First-principles data

HSE06 predicts that Au1 O4 Sr2 (I4/mmm) (in the Sr2CuO4 lattice) (remark: without LO-TO splitting) has an ω_max(Γ) of 908 cm⁻¹.

SevenNet-l3i5+D3(BJ) (machine-learned potential) gives As1 Ga2 N1 (P-4m2) (remark: doubtful: it relaxed to a cell whose proportions differ from the given one's by over 8%; without LO-TO splitting) an ω_max(Γ) of 432 cm⁻¹.

PET-OMAD-S (machine-learned potential) predicts that TaV2Mo5 (I4/mmm) (remark: without LO-TO splitting) has an ω_max(Γ) of 297 cm⁻¹.

LDA gives Br2 Li1 Rb1 (R-3m) (remark: without LO-TO splitting) an ω_max(Γ) of 262 cm⁻¹.

r2SCAN predicts that pyrochlore cadmium pyrotantalate (remark: without LO-TO splitting) has an ω_max(Γ) of 922 cm⁻¹.

MACE-MPA-0 (machine-learned potential) predicts that Ti6Nb4CoPd (I4/mmm) (+1.5% biaxial strain in the (110) plane, other dimensions held) (remark: without LO-TO splitting) has an ω_max(Γ) of 228 cm⁻¹.

PBEsol gives Ca1 Pt1 Si2 (P6_3/mmc) (remark: without LO-TO splitting) an ω_max(Γ) of 334 cm⁻¹.

PET-OMat-S (machine-learned potential) gives Ag1 Au1 Sr1 (P-6m2) (remark: without LO-TO splitting) an ω_max(Γ) of 136 cm⁻¹.

r2SCAN predicts that Hg1 Mg1 N2 Sr1 (I4mm) (remark: without LO-TO splitting) has an ω_max(Γ) of 663 cm⁻¹.

PET-MAD-S 1.6 (machine-learned potential) gives niobium monotelluride (NbTe) (P6_3/mmc) (remark: without LO-TO splitting) an ω_max(Γ) of 203 cm⁻¹.

PET-MAD-S 1.6+D3(BJ) (machine-learned potential) predicts that Be1 Te3 Zn2 (P3m1) (at 0.5 GPa) (remark: without LO-TO splitting) has an ω_max(Γ) of 467 cm⁻¹.

r2SCAN gives Ag4 S1 Se3 Sn2 Te2 (P1) (remark: without LO-TO splitting) an ω_max(Γ) of 336 cm⁻¹.